compound  symmetry  case  method  remark  result
AlRu2Mo  Fm-3m  fixed MoCo2Al cell  r²SCAN+rVV10  -  calculated band gap 0.0 eV
ordered Ba0.5Sr0.5TiO3  Cm  -1.5% [010] uniaxial strain  rigid-ion Morse (force field)  doubtful  elastic strain energy 1.306 meV per atom; stress along the uniaxial loading direction (positive for tension) -2.294 GPa